crystal  case  method  remark  result
ferroelectric Pca2_1 ZrO2(001) film sandwiched between Mo(110) electrodes under short-circuit conditions  8 cation planes thick, bcc Mo strained to fit the film, abrupt single-domain model, polarization counted from cubic fluorite, with 1/2 N added for each outermost cation at its top interface  LDA on r2SCAN+rVV10 geometries  not checked against measurements  change in mean electron barrier of both interfaces on polarization reversal (Pup − P_down) -0.32 eV; net energy change on reversing the polarization from down to up 0.03 J m-2
a shorted capacitor of polar (Pca21) Hf0.5Zr0.5O2 (001) between O-ended RuO2(100) electrodes  8 cation planes thick, ordered alloy, rutile RuO2 strained to fit the film, abrupt single-domain model, polarization counted from cubic fluorite, with 1 O added for each outermost cation at its top interface  RPBE on r2SCAN+rVV10 geometries  not checked against measurements; carriers spilled into the film in r2SCAN+rVV10, so barriers and fields reflect a pinned band edge, not the interface; sensitive to spin  change in mean electron barrier of both interfaces on polarization reversal (Pup − P_down) 1.29 eV
ferroelectric Pca2_1 ZrO2(001) film sandwiched between W(110) electrodes under short-circuit conditions  8 cation planes thick, bcc W strained to fit the film, abrupt single-domain model, polarization counted from cubic fluorite, with 1/2 O removed and 1/2 F added for each outermost cation at its top interface  TASK on r2SCAN+rVV10 geometries  not checked against measurements  change in mean electron barrier of both interfaces on polarization reversal (Pup − P_down) -0.10 eV
metal-ferroelectric-metal stack of (111)-oriented Pca2_1 Hf0.5Zr0.5O2 and Rh(111) electrodes at zero bias  6 cation planes thick, ordered alloy, fcc Rh strained to fit the film, abrupt single-domain model, polarization counted from cubic fluorite, with 1/2 O removed for each outermost cation at its top interface  TASK on r2SCAN+rVV10 geometries  not checked against measurements  change in mean electron barrier of both interfaces on polarization reversal (Pup − P_down) -0.04 eV